First-principles data

1. HgMg5O6 (space group C2/m): r2SCAN+D3(BJ) formation energy -2.5 eV/atom
2. AlZn2Rh4Ti (space group P4/mmm), neutral Al-on-Rh antisite, 32-atom cell, μ_i = μ_i(pure element): r2SCAN+rVV10+SOC formation energy 1.6 eV
3. KHBr2 (space group I4/mcm), S incorporated on the Br sublattice, on 1 of 16 sublattice sites: optB86b-vdW computed widest gap near the Fermi level 3.686 eV, computed gap between filled and empty levels 0.044 eV
4. Ag7Cu3 (space group P4mm), (110) surface, 6.0 Å film: r2SCAN+SOC work function 4.4 eV
5. Co3CuY2Ge4 (space group P-4m2), neutral B interstitial, periodic cell with 30 atoms: PBEsol largest shift of a host atom 0.366 Å
6. Sc5Sb4S (space group I4/mmm), (001) surface plane, 14.2 Å thin film: HSE03 (remark: doubtful) work function 4.0 eV
7. Pt3Rh5 (space group P4/mmm): HSE06 computed band gap 0.0 eV
8. Cu2ZnSiSe2Te2 (space group C2), Sb substituting for Si, 1 in 4: LDA (remark: doubtful: it includes the strain energy of another functional's geometry) substitution energy 1.1 eV
9. ordered Hf0.25Zr0.25Ti1.5Ge (space group Amm2): MS-PBEl volume 17 Å³/atom
10. Sn3La6O2 (space group I4/mmm): SevenNet-0 (machine-learned potential) (remark: without LO-TO splitting) highest zone-center phonon frequency 216 cm-1
11. Al2InP2As (space group I-4m2), (100) surface plane, 8.0 Å thin film: r2SCAN ionization energy 5.6 eV
12. CaPdIn2 (space group Cmcm), (001) surface, 15.5 Å film: vdW-DF3-opt1 work function 4.2 eV